In the lab, ZnO0.5S0.5 (alloy) shows a band gap of 2.6 eV (films by pulsed laser deposition and ALD). WC predicts that Zn2OS (space group Pmmn) has a theoretical bandgap of 0.83 eV.

HSEsol gives orthorhombic perovskite PbBaO3 a theoretical bandgap of 0.62 eV.

MGGAC predicts that ordered Mg0.5Zn0.5Se0.5Te0.5 (space group R3m) (+1.6% equibiaxial strain in (0001), other strain components zero) has a theoretical bandgap of 2.98 eV.

HSE06 hybrid DFT predicts that MnCr2SnO6 (space group R3) has a theoretical bandgap of 3.42 eV.

DFT (PBEsol) gives ZnRh2Ta (space group Pmmm) a theoretical bandgap of 0.00 eV.

HSE06 hybrid DFT predicts that Cd3Te2Cl2 (space group I213) has a theoretical bandgap of 2.41 eV.

rev-vdW-DF2 predicts that CoPtGe2Si2 (space group R-3m) has a theoretical bandgap of 0.00 eV.

HISS gives CrRb2H5 (space group P4/mmm) (remark: not the ground state) a theoretical bandgap of 3.99 eV.

DFT (PBEsol) predicts that FeCaSrBaO5 (space group Imm2) has a theoretical bandgap of 0.00 eV.

DFT-LDA gives ordered SrZn0.5Cd1.5GeSi (space group C2) a theoretical bandgap of 0.00 eV.

HISS gives MgCdSi2P4 (space group I-4) (-2.4% biaxial strain in the (001) plane) a theoretical bandgap of 2.66 eV.

r2SCAN meta-GGA gives Ca2MgO3 (space group Immm) (at 3 GPa) a theoretical bandgap of 4.75 eV.

r2SCAN+D3(BJ) gives WMoHfO8 (space group P3m1) a theoretical bandgap of 3.93 eV.

r2SCAN+D3(BJ) predicts that Pb2CdI6 (space group P-31m) (at 3 GPa) has a theoretical bandgap of 2.13 eV.

r2SCAN meta-GGA gives GeSb2S2Te2 (space group R3m) (remark: doubtful: the gap is so narrow that the bands may be crossed or inverted) a theoretical bandgap of 0.03 eV.

HISS+SOC predicts that V3N2 (space group R-3c) (on the lattice of Nb3N2) has a theoretical bandgap of 0.00 eV.

vdW-DF2 gives Ag2Ni3Ba (space group P6/mmm) (constrained to the BaPt3Ag2 lattice) a theoretical bandgap of 0.00 eV.

HISS gives MgCdSe2 (space group Cm) a theoretical bandgap of 2.88 eV.

HSE06 hybrid DFT predicts that AlAsS4 (space group I-4) has a theoretical bandgap of 2.78 eV.

DSH gives Ga3AsN2 (space group Cmc21) a theoretical bandgap of 2.47 eV.

r2SCAN+rVV10 gives Pd2NiNb3Ti6 (space group Cmmm) (under +2.25% shear between [100] and [001]) a theoretical bandgap of 0.00 eV.

DSH gives NbRbO3 (space group R3m) (constrained to the KNbO3 lattice) a theoretical bandgap of 4.56 eV.

SCAN predicts that Na2SrPbCl6 (space group R3) has a theoretical bandgap of 4.68 eV.

MS-PBEl gives PtNiSi2 (space group Pmn21) a theoretical bandgap of 0.00 eV.

HSEsol predicts that Ru4NiCo3 (space group Im-3m) has a theoretical bandgap of 0.00 eV.

In experiments on AlCuS2 (I-42d), the band gap is 3.49 eV (chalcopyrite, 300 K, direct, electroreflectance). M08-SO gives chalcopyrite AlCuS2 (space group I-42d) a theoretical bandgap of 5.40 eV.

HISS gives In2BiRbI6 (space group R3) a theoretical bandgap of 2.62 eV.

HSE06 hybrid DFT gives LuAgSSe (space group R-3m) (+3% biaxial strain in the (11-20) plane) a theoretical bandgap of 2.15 eV.

MN12-SX predicts that AgNi4Zr (space group F-43m) (+2.4% biaxial strain parallel to (001)) has a theoretical bandgap of 0.00 eV.

HSE06 hybrid DFT predicts that ordered Ge0.5Si0.5C (space group R3m) (at p = 5 GPa) has a theoretical bandgap of 1.07 eV.

DFT (PBEsol) gives BeHgMnSe3 (space group Imm2) (remark: not the ground state) a theoretical bandgap of 0.00 eV.

r2SCAN meta-GGA predicts that Co5Mg (space group P-62m) (remark: doubtful: it relaxed to a cell whose proportions differ from the given one's by over 8%) has a theoretical bandgap of 0.00 eV.